DFT results

According to r²SCAN+rVV10, LiOH·H₂O (C2/m) has a ∂Eg/∂p of 120 meV/GPa, a calculated band gap volume deformation potential of -4.38 eV, a calculated hydrostatic deformation potential of the lowest direct gap (dE/d ln V) of -4.65 eV and a K of 36.4 GPa.